First-principles data

compound  case  functional  remark  result
elementary step CH2CHCH* → CHCHCH* + H* at the Al/Ir-terminated (110) surface of IrAl  -  harmonic transition-state theory on rev-vdW-DF2  this method missed its lab check on barriers  log10 of the forward rate constant in s⁻¹ (200 °C) 10.5; log10 of the forward rate constant in s⁻¹ (300 °C) 11.0; log10 of the forward rate constant in s⁻¹ (400 °C) 11.4; log10 of the backward rate constant in s⁻¹ (300 °C, per site at unit coverages) 5.8
CHCHCHCHCHCHCCH* → CHCHCHCHCHCHCC* + H* on Cu(111)  -  harmonic transition-state theory on RPBE//rev-vdW-DF2  -  log10 of the forward rate constant in s⁻¹ (200 °C) -0.1; log10 of the forward rate constant in s⁻¹ (300 °C) 2.3; log10 of the forward rate constant in s⁻¹ (400 °C) 4.0; log10 of the backward rate constant in s⁻¹ (300 °C, per site at unit coverages) 4.9
dissociation of adsorbed AlH(CH3)2 into adsorbed AlH(CH3) and CH3 on mixed Al/Ni-terminated NiAl(110) precovered with 12.8 aluminum atoms per nm²  slab cell with a surface area of 0.94 nm²  harmonic transition-state theory on rev-vdW-DF2  this method missed its lab check on clean surfaces' barriers; the surface itself rearranges  log10 of the forward rate constant in s⁻¹ (200 °C) 9.9; log10 of the forward rate constant in s⁻¹ (300 °C) 10.3; log10 of the forward rate constant in s⁻¹ (400 °C) 10.7; log10 of the reaction probability per collision from the gas (300 °C) 0.0
elementary step Ir(cyclo[CCHCHCHCH])(COD)* → Ir(COD)* + cyclo[CCHCHCHCH]* over Ir(211)  cod: 1,5-cyclooctadiene  harmonic transition-state theory on r2SCAN+rVV10//rev-vdW-DF2  the same calculation in rev-vdW-DF2 missed its lab check on barriers; no saddle, and the path may rise further  log10 of the forward rate constant in s⁻¹ (200 °C) 7.7; log10 of the forward rate constant in s⁻¹ (300 °C) 8.6; log10 of the forward rate constant in s⁻¹ (400 °C) 9.2; log10 of the backward rate constant in s⁻¹ (300 °C, per site at unit coverages) 3.7
splitting of surface-bound Si3H8 into surface-bound SiH3SiH2SiH2 and one hydrogen adatom on the nickel/silicon-terminated (010) face of NiSi (b the shortest axis, c the longest)  -  harmonic transition-state theory on RPBE//rev-vdW-DF2  an adsorbate has partly split; the barrier may be too low, as DFT didn't follow the whole path  log10 of the forward rate constant in s⁻¹ (200 °C) 11.1; log10 of the forward rate constant in s⁻¹ (300 °C) 11.6; log10 of the forward rate constant in s⁻¹ (400 °C) 11.9
*Al(C2H5)3Cl + *Ta(CH3)3Cl → *Ta(C2H5)(CH3)3Cl + *Al(C2H5)2Cl on Al-terminated Al3Ta(110)  -  harmonic transition-state theory on RPBE//rev-vdW-DF2  the barrier may be too low, as DFT didn't follow the whole path; a much lower path may exist; an earlier saddle may be higher  log10 of the forward rate constant in s⁻¹ (200 °C, per site at unit coverages) -11.5; log10 of the forward rate constant in s⁻¹ (300 °C, per site at unit coverages) -7.4; log10 of the forward rate constant in s⁻¹ (400 °C, per site at unit coverages) -4.5; log10 of the backward rate constant in s⁻¹ (300 °C, per site at unit coverages) 3.1
elementary step CHCHCCHCHO* + O* → CCHCCHCHO* + OH* on Ru(0001)  -  harmonic transition-state theory on rev-vdW-DF2  this method missed its lab check on barriers  log10 of the forward rate constant in s⁻¹ (200 °C, per site at unit coverages) -1.3; log10 of the forward rate constant in s⁻¹ (300 °C, per site at unit coverages) 1.3; log10 of the forward rate constant in s⁻¹ (400 °C, per site at unit coverages) 3.1; log10 of the backward rate constant in s⁻¹ (300 °C, per site at unit coverages) 5.2
reaction Ta(N(CH3)2)5(NH3)* → Ta(N(CH3)2)5* + NH3* on N-terminated ε-TaN(10-11)  -  harmonic transition-state theory on optB88-vdW//rev-vdW-DF2  the same calculation in rev-vdW-DF2 missed its lab check on barriers  log10 of the forward rate constant in s⁻¹ (200 °C) 12.2; log10 of the forward rate constant in s⁻¹ (300 °C) 12.4; log10 of the forward rate constant in s⁻¹ (400 °C) 12.5; log10 of the backward rate constant in s⁻¹ (300 °C, per site at unit coverages) -7.9
the reaction CH3OH* → CH3O* + H* on Rh(111) precovered with 6.0 Cl per nm²  1.01 nm² cell  harmonic transition-state theory on r2SCAN+rVV10//rev-vdW-DF2  the same calculation in rev-vdW-DF2 missed its lab check on clean surfaces' barriers; the slab's lower magnetic state isn't used  log10 of the forward rate constant in s⁻¹ (200 °C) 2.8; log10 of the forward rate constant in s⁻¹ (300 °C) 4.6; log10 of the forward rate constant in s⁻¹ (400 °C) 5.9; log10 of the backward rate constant in s⁻¹ (300 °C, per site at unit coverages) 8.0; log10 of the reaction probability per collision from the gas (300 °C, if the layer doesn't block it) -4.3
scission of CH3CH2CH2* into CH3CHCH2* and H* on γ-TiAl(110) terminated by Al  -  harmonic transition-state theory on RPBE//rev-vdW-DF2  -  log10 of the forward rate constant in s⁻¹ (200 °C) 1.0; log10 of the forward rate constant in s⁻¹ (300 °C) 3.0; log10 of the forward rate constant in s⁻¹ (400 °C) 4.5; log10 of the backward rate constant in s⁻¹ (300 °C, per site at unit coverages) 3.3
the reaction Mo(N(CH3)2)3N* → Mo(N(CH3)2)2N* + N(CH3)2* on Mo/N-terminated β-Mo2N(001)  -  harmonic transition-state theory on r2SCAN+rVV10//rev-vdW-DF2  the same calculation in rev-vdW-DF2 missed its lab check on barriers  log10 of the forward rate constant in s⁻¹ (200 °C) 5.9; log10 of the forward rate constant in s⁻¹ (300 °C) 7.2; log10 of the forward rate constant in s⁻¹ (400 °C) 8.1; log10 of the backward rate constant in s⁻¹ (300 °C, per site at unit coverages) 5.8
CH3C(CH2)NC(CH3)NC(CH2)CH3* dissociation to CH3C(CH2)NC(CH3)NC(CH2)CH2* + H* on Ni-terminated δ-Ni2Si(100) (cell axes ordered b < a < c)  -  harmonic transition-state theory on r2SCAN+rVV10//rev-vdW-DF2  the same calculation in rev-vdW-DF2 missed its lab check on barriers  log10 of the forward rate constant in s⁻¹ (200 °C) 5.4; log10 of the forward rate constant in s⁻¹ (300 °C) 6.6; log10 of the forward rate constant in s⁻¹ (400 °C) 7.5; log10 of the backward rate constant in s⁻¹ (300 °C, per site at unit coverages) 7.8
ring cleavage of surface-bound cyclo[CCCHCHCHCH] to give the open-chain species CHCHCHCHCC* on Mo(111)  -  harmonic transition-state theory on optB88-vdW//rev-vdW-DF2  the same calculation in rev-vdW-DF2 missed its lab check on barriers  log10 of the forward rate constant in s⁻¹ (200 °C) 5.9; log10 of the forward rate constant in s⁻¹ (300 °C) 7.1; log10 of the forward rate constant in s⁻¹ (400 °C) 8.0; log10 of the backward rate constant in s⁻¹ (300 °C) 4.7
splitting of surface-bound SiH2I into surface-bound SiH2 and one iodine adatom on the molybdenum/silicon-terminated (110) face of tetragonal MoSi2  -  harmonic transition-state theory on r2SCAN+rVV10//rev-vdW-DF2  the same calculation in rev-vdW-DF2 missed its lab check on barriers  log10 of the forward rate constant in s⁻¹ (200 °C) 9.7; log10 of the forward rate constant in s⁻¹ (300 °C) 10.3; log10 of the forward rate constant in s⁻¹ (400 °C) 10.7; log10 of the backward rate constant in s⁻¹ (300 °C, per site at unit coverages) 5.8
the reaction Co(iPr-dad)2* → Co(CH3CH(CH3)NCHCHNC(CH3)CH3)(iPr-dad)* + H* on Al/Co-terminated CoAl(110)  iPr-dad: 1,4-diisopropyl-1,4-diazabutadiene  harmonic transition-state theory on rev-vdW-DF2  this method missed its lab check on barriers; the program warned about an electronic state  log10 of the forward rate constant in s⁻¹ (200 °C) 12.3; log10 of the forward rate constant in s⁻¹ (300 °C) 12.5; log10 of the forward rate constant in s⁻¹ (400 °C) 12.6; log10 of the backward rate constant in s⁻¹ (300 °C, per site at unit coverages) -9.1; log10 of the reaction probability per collision from the gas (300 °C) 0.0
splitting of cyclo[CH(SiH3)CHCHCHCH] into cyclo[CH(SiH2)CHCHCHCH] and atomic hydrogen on silicon-terminated PtSi(011) (all species adsorbed, axes b < a < c)  -  harmonic transition-state theory on optB88-vdW//rev-vdW-DF2  the same calculation in rev-vdW-DF2 missed its lab check on barriers; DFT didn't follow the whole path  log10 of the forward rate constant in s⁻¹ (200 °C) 6.5; log10 of the forward rate constant in s⁻¹ (300 °C) 7.4; log10 of the forward rate constant in s⁻¹ (400 °C) 8.1; log10 of the backward rate constant in s⁻¹ (300 °C, per site at unit coverages) 0.9; log10 of the reaction probability per collision from the gas (300 °C) 0.0
scission of SiH3CH2CHCH2* into SiH2CH2CHCH2* and H* on Si-terminated MnP-type RhSi(011) (cell axes ordered b < a < c)  -  harmonic transition-state theory on RPBE//rev-vdW-DF2  it probably has a faster way to split; the saddle is mainly another motion than the bond's breaking  log10 of the forward rate constant in s⁻¹ (200 °C) 8.8; log10 of the forward rate constant in s⁻¹ (300 °C) 9.5; log10 of the forward rate constant in s⁻¹ (400 °C) 9.9; log10 of the backward rate constant in s⁻¹ (300 °C, per site at unit coverages) 3.9; log10 of the reaction probability per collision from the gas (300 °C) -8.5
reaction Ti(CH3CH(CH3)O)2* + H* → Ti(CH3CH(CH3)O)* + CH3CH(CH3)OH* on Si-terminated C54-TiSi2(111)  -  harmonic transition-state theory on RPBE//rev-vdW-DF2  the saddle is only one stage's, and another may be higher; DFT didn't follow the whole path  log10 of the forward rate constant in s⁻¹ (200 °C, per site at unit coverages) 2.3; log10 of the forward rate constant in s⁻¹ (300 °C, per site at unit coverages) 4.3; log10 of the forward rate constant in s⁻¹ (400 °C, per site at unit coverages) 5.7; log10 of the backward rate constant in s⁻¹ (300 °C, per site at unit coverages) 8.4
the reaction Al(acac)(CH3)* → Al(acac)* + CH3* on Al-terminated θ-CuAl2(001)  acac: acetylacetonate  harmonic transition-state theory on RPBE//rev-vdW-DF2  -  log10 of the forward rate constant in s⁻¹ (200 °C) 2.1; log10 of the forward rate constant in s⁻¹ (300 °C) 4.2; log10 of the forward rate constant in s⁻¹ (400 °C) 5.7
*Al(C2H5)3 + *RuCl4 → *Al(C2H5)3Cl + *RuCl3 on Al-terminated RuAl(100)  -  harmonic transition-state theory on RPBE//rev-vdW-DF2  close to its periodic image, so may depend on the cell's size; only an estimate, as no saddle converged  log10 of the forward rate constant in s⁻¹ (200 °C, per site at unit coverages) 7.0; log10 of the forward rate constant in s⁻¹ (300 °C, per site at unit coverages) 8.1; log10 of the forward rate constant in s⁻¹ (400 °C, per site at unit coverages) 8.8
*SiCl3F → *SiCl2F + *Cl on Mo5Si3(110) (Si-terminated)  -  harmonic transition-state theory on RPBE//rev-vdW-DF2  the reactant is unbound in this method, so this means little  log10 of the forward rate constant in s⁻¹ (200 °C) 3.4; log10 of the forward rate constant in s⁻¹ (300 °C) 4.9; log10 of the forward rate constant in s⁻¹ (400 °C) 6.0
the reaction CoCp2* → Co(Cp)* + (Cp)* on Co(0001)  -  harmonic transition-state theory on RPBE//rev-vdW-DF2  it probably has a faster way to split; the saddle is mainly another motion than the bond's breaking  log10 of the forward rate constant in s⁻¹ (200 °C) -3.0; log10 of the forward rate constant in s⁻¹ (300 °C) -0.4; log10 of the forward rate constant in s⁻¹ (400 °C) 1.5; log10 of the backward rate constant in s⁻¹ (300 °C, per site at unit coverages) -7.1; log10 of the reaction probability per collision from the gas (300 °C) -17.6
dissociation of adsorbed cyclo[CH(SiI)CHCHCHCH] into adsorbed Cp and SiI on the Si-terminated TiSi(210) surface (lattice parameters b < c < a)  -  harmonic transition-state theory on rev-vdW-DF2  this method missed its lab check on barriers; the saddle has no imaginary mode on a rigid slab; the saddle is mainly another motion than the bond's breaking  log10 of the forward rate constant in s⁻¹ (200 °C) 8.7; log10 of the forward rate constant in s⁻¹ (300 °C) 9.2; log10 of the forward rate constant in s⁻¹ (400 °C) 9.6; log10 of the backward rate constant in s⁻¹ (300 °C, per site at unit coverages) 7.2
AlCl3* → AlCl2* + Cl* on W(110)  -  harmonic transition-state theory on RPBE//rev-vdW-DF2  it probably has a faster way to split  log10 of the forward rate constant in s⁻¹ (200 °C) 11.1; log10 of the forward rate constant in s⁻¹ (300 °C) 11.4; log10 of the forward rate constant in s⁻¹ (400 °C) 11.6; log10 of the reaction probability per collision from the gas (300 °C) 0.0